Calculated properties

When monoclinic Li₂HfO₃ (space group C2/c, monoclinic) (compare: structure) is calculated with RPBE against the same structure, the RPBE energy relative to the lower-energy structure reported for its trial is 8 meV/atom.

We ran RPBE against the same structure on orthorhombic UVB₄ (space group Cmmm, orthorhombic) (compare: structure) and found that its RPBE energy relative to the lower-energy structure reported for its trial is 49 meV/atom.